First-principles data

hexagonal GaMgPd (space group P-62m, No. 189), (10-10)-oriented surface, 14.9-Å-thick slab / HSEsol / density of electronic states g(E) within roughly 0.2 eV on either side of the Fermi level 0.278 states/eV per atom